| Compound | Symmetry | Case | Functional | E$_{vac}$ − E$_{F}$ [eV] |
|---|---|---|---|---|
| Y9Fe4Ni2 | P-1 | (010) surface | DFT (r2SCAN) | 3.27 |
| TiCo$_{2}$Be(01-18) | R-3m, #166 | - | DFT (r2SCAN) | 4.43 |
| Nb$_{3}$Mn$_{3}$ZnSi$_{2}$(110) | Pnma, #62 | - | DFT (r2SCAN) | 3.98 |
| Nb$_{6}$Mn$_{6}$ZnGaSi$_{4}$(010) | C2/m, #12 | - | DFT (r2SCAN) | 3.85 |
| Ca$_{2}$MnAl$_{3}$(310) | P4$_{3}$32, #212 | - | DFT (r2SCAN) | 3.30 |
| AuCd(100) | P2$_{1}$3, #198 | - | DFT (r2SCAN) | 4.28 |
| Lu$_{2}$Co$_{3}$Ru(10-10) | P6$_{3}$/mmc, #194 | - | DFT (r2SCAN) | 2.97 |
| Mn$_{4}$OsIr$_{2}$Ga(112) | I4/mmm, #139 | - | DFT (r2SCAN) | 4.38 |